| Crystal | Space group | Case | Method | dNN(Ni) at the dislocation core, q = 0 [Å] | Löwdin charge on Ni at the dislocation core in charge state 0 [e] | Distance r from the core center, most stable site, charge state 0 [Å] | Excess Voronoi volume of its most stable site in the clean dislocation core, for charge state 0 [%] |
|---|---|---|---|---|---|---|---|
| silicon carbide | F-43m, cubic | Ni substituting for Si at the Si core of a 90° Shockley partial, Burgers vector 1/6⟨112⟩, line along ⟨110⟩, glide plane (111), core structure: glide set, with the double-period reconstruction, one defect per 12.3 Å of line | r2SCAN | 1.86 | 0.82 | 0.7 | 11.7 |